hydroxylated (101) face of α-cristobalite SiO2 with 4.9 OH nm⁻² present as single silanols, band of the Hf-Cl stretch of Cl bonded to Hf (one mode per cell) at the reacting site after the step Zr-O-H* + HfCl4 → Zr-O-HfCl3* + HCl (earlier: ZrCl4 binds at O-H and loses Cl as HCl, then H2O replaces the grafted group's Cl with OH, releasing HCl (three times)), 1.6 nm² surface cell by r2SCAN+rVV10 (remark: the product may have lower forms) => mean bond distance of the stretching bonds 2.391 Å, k∥ (Cartesian, interatomic, along the bond) 10.1 eV/Å²